crystal; space group; case; method; remark; result
initial adduct of Al(CH3)3 with Si(OH)(CH3)(OSiH3)2 in their gas-phase reaction to form Al(OSi(CH3)(OSiH3)2)(CH3)2 and CH4; -; "singlet; second reactant: a molecular model of a silanol beside a methyl; surface modeled: a low-k organosilicate"; r2SCAN-D4//ωB97X-D3(BJ); not checked against measurements; 298 K enthalpy referenced to the isolated reactants -77.9 kJ mol⁻¹
O-covered Ir(111) (0.25 ML, fcc sites, 2×2); -; "Cl atom (in AlCl2; bonded to Al) of reacted AlMeCl2 (split into AlCl2 (on Ir and O) and CH3 (on O)), adsorption density 0.98 nm⁻²"; r2SCAN ΔSCF on r2SCAN+rVV10 geometries; "not checked against measurements; other products may be lower"; "core-level Cl 2p3/2 binding-energy shift (relative to Cl bonded to Al in gaseous AlMeCl2, after adding the adsorbate-free surface's work function) -1.95 eV; initial-state part of the Cl 2p3/2 shift (relative to Cl bonded to Al in gaseous AlMeCl2, after adding the adsorbate-free surface's work function) -0.10 eV; final-state (screening) part of the Cl 2p3/2 shift (relative to Cl bonded to Al in gaseous AlMeCl2, after adding the adsorbate-free surface's work function) -1.85 eV"
elementary step CH3C(CH)O* + * → CH3C(C)O* + H* on Cu(111); -; -; r2SCAN+rVV10//rev-vdW-DF2; the same calculation in rev-vdW-DF2 missed its lab check; transition-state energy relative to the adsorbed reactant 1.48 eV
GaAs; F-43m; Zn on Ga's site at the antiphase boundary on (110), after shear displacement parallel to the boundary plane, starting from the ideal structure, defect charge q = -1; r2SCAN (VASP); not checked against measurements; "segregation energy at the site closest to the fault plane (negative = bound) 0.242 eV; E_seg at the most stable site near the fault, negative for binding -0.053 eV"